According to r²SCAN+rVV10 with HSE06 band edges, C substituting for Te in 2H-MoTe2 (space group P6_3/mmc) (in the growth that favours it most, with chemical potentials relative to the elements of 0 eV for C and -0.27 eV for Te) (remark: not checked against measurements) has a formation energy with Fermi level at valence band top (charge 0) of 2.34 eV, a formation energy with Fermi level at valence band top (charge -1) of 3.32 eV and a formation energy with Fermi level in mid gap of 2.34 eV.
At the r²SCAN with HSE06 band edges + a polaron self-interaction correction level, Au substituting for Y in cubic Y2O3 (space group Ia-3) (on the 24d site with 6 O neighbours at a mean 2.28 Å, in the growth that favours it most, with chemical potentials relative to the elements of 0 eV for Au and -8.04 eV for Y) (remark: not checked against measurements) shows a formation energy with Fermi level at valence band top (charge +1) of 0.91 eV.
At the r²SCAN with HSE06 band edges level, Sc at a substitutional site in cubic diamond (C) (in the growth that favours it most, with chemical potentials relative to the elements of -1.45 eV for Sc and 0.12 eV for C) (remark: not converged with the cell's size; not checked against measurements) shows a formation energy with Fermi level at valence band top (charge +1) of 12.60 eV, a formation energy with Fermi level at valence band top (charge 0) of 13.51 eV, a formation energy with Fermi level at valence band top (charge -1) of 15.69 eV and a formation energy with Fermi level in mid gap of 13.04 eV.
According to r²SCAN+rVV10 with HSE06 band edges + a hydrogenic model with r²SCAN's band mass, As in an interstitial position in rhombohedral Sb2Te3 (in the growth that favours it most, with chemical potentials relative to the elements of 0 eV for As) (remark: an unsure finite-size correction; a lower state may be missing; not checked against measurements) has a formation energy with Fermi level at valence band top (charge 0) of 1.96 eV.
At the r²SCAN+rVV10 with HSE06 band edges + a hydrogenic model with r²SCAN's band mass level, Al substituting for Cd in hexagonal CdS (in the growth that favours it most, with chemical potentials relative to the elements of -0.9 eV for Al and 0 eV for Cd) (remark: not checked against measurements) shows a formation energy with Fermi level at valence band top (charge 0) of 0.45 eV.
At the r²SCAN with HSE06 band edges level, S substituting for O in m-HfO2 (on the 4e site with 3 Hf + 1 O neighbours at a mean 2.19 Å, in the growth that favours it most, with chemical potentials relative to the elements of 0 eV for S and -2.99 eV for O) (remark: not checked against measurements) shows a formation energy with Fermi level at valence band top (charge +3) of -2.60 eV, a formation energy with Fermi level at valence band top (charge +2) of -1.64 eV, a formation energy with Fermi level at valence band top (charge +1) of 0.65 eV, a formation energy with Fermi level at valence band top (charge 0) of 2.22 eV, a formation energy with Fermi level at valence band top (charge -1) of 7.90 eV and a formation energy with Fermi level at valence band top (charge -2) of 13.24 eV.
At the HSE06 level, N substituting for F in sellaite (MgF2) (with the pure elements as reservoirs) (remark: not checked against measurements) shows a formation energy with Fermi level at valence band top (charge -1) of 14.84 eV and a formation energy with Fermi level at valence band top (charge -2) of 23.14 eV.
At the r²SCAN with HSE06 band edges level, As in an interstitial position in corundum-type Ga2O3 (in the growth that favours it most, with chemical potentials relative to the elements of 0 eV for As) (remark: a lower state may be missing; an unsure finite-size correction; not checked against measurements) shows a formation energy with Fermi level at valence band top (charge +4) of -5.52 eV, a formation energy with Fermi level at valence band top (charge +3) of -3.81 eV and a formation energy with Fermi level in mid gap of 3.15 eV.
At the r²SCAN with HSE06 band edges level, B substituting for As in CuAu-I AlGaAs2 (an ordered alloy, in the growth that favours it most, with chemical potentials relative to the elements of -0.09 eV for B and -0.9 eV for As) (remark: not checked against measurements) shows a formation energy with Fermi level at valence band top (charge -1) of 3.30 eV, a formation energy with Fermi level at valence band top (charge -2) of 3.77 eV and a formation energy with Fermi level in mid gap of 1.92 eV.
At the HSE06 level, Ta in an interstitial position in sapphire (Al2O3) (with the pure elements as reservoirs) (remark: a lower state may be missing; a hybrid suits this metal reservoir poorly; not checked against measurements) shows a formation energy with Fermi level at valence band top (charge +3) of -3.81 eV, a formation energy with Fermi level at valence band top (charge +1) of 6.69 eV, a formation energy with Fermi level at valence band top (charge 0) of 13.71 eV, a formation energy with Fermi level at valence band top (charge -2) of 27.97 eV and a formation energy with Fermi level at valence band top (charge -3) of 35.68 eV.
According to r²SCAN with HSE06 band edges + a polaron self-interaction correction, Sb substituting for Hf in HfSiO4 (space group I4_1/amd) (in the growth that favours it most, with chemical potentials relative to the elements of -2.29 eV for Sb and -9.45 eV for Hf) (remark: not checked against measurements) has a formation energy with Fermi level at valence band top (charge 0) of 1.98 eV.
At the r²SCAN+rVV10 with HSE06 band edges + a hydrogenic model with r²SCAN's band mass level, Se on P's site in In4AsP3 (space group P-43m) (an ordered alloy, in the growth that favours it most, with chemical potentials relative to the elements of -1.31 eV for Se and -0.7 eV for P) (remark: not checked against measurements) shows a formation energy with Fermi level at valence band top (charge 0) of 0.41 eV.
At the r²SCAN with HSE06 band edges level, Nb substituting for Si in sinoite (Si2ON2) (in the growth that favours it most, with chemical potentials relative to the elements of -1.63 eV for Nb and -1.69 eV for Si) (remark: not checked against measurements) shows a formation energy with Fermi level at valence band top (charge +1) of -0.46 eV, a formation energy with Fermi level at valence band top (charge 0) of 2.85 eV, a formation energy with Fermi level at valence band top (charge -1) of 7.67 eV, a formation energy with Fermi level at valence band top (charge -2) of 13.16 eV and a formation energy with Fermi level in mid gap of 2.85 eV.
According to r²SCAN+rVV10 with HSE06 band edges, Mo in an interstitial position in trigonal Te (space group P3_121) (in the growth that favours it most, with chemical potentials relative to the elements of -0.92 eV for Mo) (remark: an unsure finite-size correction; a lower state may be missing; not checked against measurements) has a formation energy with Fermi level at valence band top (charge +3) of 2.11 eV, a formation energy with Fermi level at valence band top (charge +2) of 2.17 eV, a formation energy with Fermi level at valence band top (charge +1) of 2.44 eV, a formation energy with Fermi level at valence band top (charge 0) of 2.80 eV, a formation energy with Fermi level at valence band top (charge -1) of 3.47 eV and a formation energy with Fermi level at valence band top (charge -2) of 4.05 eV.
At the r²SCAN with HSE06 band edges + a polaron self-interaction correction level, Zn on In's site in InAl7N8 (space group Cm) (an ordered alloy, with chemical potentials relative to the elements of -0.03 eV for Zn and 0 eV for In) (remark: not checked against measurements) shows a formation energy with Fermi level at valence band top (charge 0) of 1.07 eV.
According to r²SCAN with HSE06 band edges, Se substituting for C in 3C-SiC (in the growth that favours it most, with chemical potentials relative to the elements of -0.77 eV for Se and -0.59 eV for C) (remark: not converged with the cell's size; not checked against measurements) has a formation energy with Fermi level at valence band top (charge +2) of 0.39 eV, a formation energy with Fermi level at valence band top (charge +1) of 2.37 eV and a formation energy with Fermi level in mid gap of 2.61 eV.
According to r²SCAN with HSE06 band edges, F in an interstitial position in hafnium zirconium oxide HfZrO4 (space group P-1) (an ordered alloy, in the growth that favours it most, with chemical potentials relative to the elements of -2.81 eV for F) (remark: a lower state may be missing; not checked against measurements) has a formation energy with Fermi level at valence band top (charge -1) of 4.03 eV and a formation energy with Fermi level in mid gap of 1.34 eV.
At the r²SCAN with HSE06 band edges level, F in an interstitial position in zirconium oxide ZrO2 (space group Pca2_1) (in the growth that favours it most, with chemical potentials relative to the elements of -2.82 eV for F) (remark: a lower state may be missing; the guest may have taken a host atom's site; not checked against measurements) shows a formation energy with Fermi level at valence band top (charge +1) of 0.45 eV.
At the r²SCAN with HSE06 band edges level, Ag in an interstitial position in alpha-quartz SiO2 (space group P3_221) (in the growth that favours it most, with chemical potentials relative to the elements of 0 eV for Ag) (remark: a lower state may be missing; not checked against measurements) shows a formation energy with Fermi level at valence band top (charge +1) of -1.26 eV, a formation energy with Fermi level at valence band top (charge 0) of 4.79 eV, a formation energy with Fermi level at valence band top (charge -1) of 10.76 eV and a formation energy with Fermi level in mid gap of 2.64 eV.
At the r²SCAN with HSE06 band edges + a polaron self-interaction correction level, Li on Si's site in α-Si3N4 (space group P31c) (on the 6c site with 4 N neighbours at a mean 1.74 Å, in the growth that favours it most, with chemical potentials relative to the elements of -1.62 eV for Li and -1.6 eV for Si) (remark: not checked against measurements) shows a formation energy with Fermi level at valence band top (charge -2) of 10.47 eV.
According to r²SCAN+rVV10 with HSE06 band edges + a hydrogenic model with r²SCAN's band mass, B in an interstitial position in α-Bi2Te3 (in the growth that favours it most, with chemical potentials relative to the elements of 0 eV for B) (remark: a lower state may be missing; not checked against measurements) has a formation energy with Fermi level at valence band top (charge 0) of 2.77 eV.
According to r²SCAN with HSE06 band edges, Pt substituting for Ga in gallium nitride GaN (in the growth that favours it most, with chemical potentials relative to the elements of -1.36 eV for Pt and -0.27 eV for Ga) (remark: not checked against measurements) has a formation energy with Fermi level at valence band top (charge +2) of 4.95 eV, a formation energy with Fermi level at valence band top (charge +1) of 5.61 eV, a formation energy with Fermi level at valence band top (charge 0) of 6.76 eV, a formation energy with Fermi level at valence band top (charge -1) of 9.21 eV, a formation energy with Fermi level at valence band top (charge -2) of 12.32 eV and a formation energy with Fermi level in mid gap of 6.76 eV.
At the r²SCAN with HSE06 band edges level, N in an interstitial position in gallium arsenide GaAs (in the growth that favours it most, with chemical potentials relative to the elements of -1.03 eV for N) (remark: a lower state may be missing; not checked against measurements) shows a formation energy with Fermi level at valence band top (charge +1) of 3.88 eV, a formation energy with Fermi level at valence band top (charge -1) of 4.80 eV and a formation energy with Fermi level at valence band top (charge -3) of 8.39 eV.
According to r²SCAN+rVV10 with HSE06 band edges + a hydrogenic model with r²SCAN's band mass, F substituting for Se in cadmoselite (CdSe) (in the growth that favours it most, with chemical potentials relative to the elements of -3.8 eV for F and -1.45 eV for Se) (remark: not checked against measurements) has a formation energy with Fermi level at valence band top (charge 0) of 1.46 eV.
At the r²SCAN+rVV10 with HSE06 band edges level, Cl substituting for Te in alpha-GeTe (space group R3m) (in the growth that favours it most, with chemical potentials relative to the elements of -1.44 eV for Cl and -0.08 eV for Te) (remark: not checked against measurements) shows a formation energy with Fermi level at valence band top (charge +1) of 0.76 eV, a formation energy with Fermi level at valence band top (charge -1) of 2.38 eV and a formation energy with Fermi level in mid gap of 1.12 eV.
According to r²SCAN+rVV10 with HSE06 band edges, Al in an interstitial position in 2H-MoS2 (in the growth that favours it most, with chemical potentials relative to the elements of -1.21 eV for Al) (remark: a lower state may be missing; not checked against measurements) has a formation energy with Fermi level at valence band top (charge +3) of 1.08 eV, a formation energy with Fermi level at valence band top (charge +2) of 1.23 eV, a formation energy with Fermi level at valence band top (charge +1) of 1.69 eV and a formation energy with Fermi level in mid gap of 2.43 eV.
According to r²SCAN with HSE06 band edges, Co in an interstitial position in zinc-blende GeSi (in the growth that favours it most, with chemical potentials relative to the elements of -1.23 eV for Co) (remark: a lower state may be missing; the defect may not keep this charge in a larger cell; not checked against measurements) has a formation energy with Fermi level at valence band top (charge -2) of 5.91 eV.
According to HSE06, B substituting for O in tungsten oxide WO3 (space group P2_1/c) (on the 4e site with 2 W neighbours at a mean 1.91 Å, with the pure elements as reservoirs) (remark: a lower state may be missing; not checked against measurements) has a formation energy with Fermi level at valence band top (charge +4) of -9.73 eV.
At the r²SCAN with HSE06 band edges level, As on Zn's site in zinc-blende ZnSe (space group F-43m) (in the growth that favours it most, with chemical potentials relative to the elements of 0 eV for As and -1.47 eV for Zn) (remark: the defect may not keep this charge in a larger cell; an unsure finite-size correction; not checked against measurements) shows a formation energy with Fermi level at valence band top (charge +3) of 0.65 eV.
At the r²SCAN with HSE06 band edges level, Co substituting for Si in GeSi3 (space group P-4m2) (an ordered alloy, on the 1c site with 4 Si neighbours at a mean 2.36 Å, in the growth that favours it most, with chemical potentials relative to the elements of -1.23 eV for Co and 0 eV for Si) (remark: an unsure finite-size correction; not checked against measurements) shows a formation energy with Fermi level at valence band top (charge -3) of 6.47 eV.
According to HSE06, Bi on Mg's site in MgO (space group Fm-3m) (with the pure elements as reservoirs) (remark: not checked against measurements) has a formation energy with Fermi level at valence band top (charge -1) of 16.15 eV.
According to r²SCAN with HSE06 band edges, P on Pb's site in tetragonal PbTiO3 (space group P4mm) (in the growth that favours it most, with chemical potentials relative to the elements of -2.64 eV for P and 0 eV for Pb) (remark: not checked against measurements) has a formation energy with Fermi level at valence band top (charge +3) of -0.95 eV, a formation energy with Fermi level at valence band top (charge +2) of 0.61 eV, a formation energy with Fermi level at valence band top (charge +1) of 1.78 eV, a formation energy with Fermi level at valence band top (charge 0) of 4.59 eV, a formation energy with Fermi level at valence band top (charge -1) of 8.23 eV and a formation energy with Fermi level in mid gap of 3.31 eV.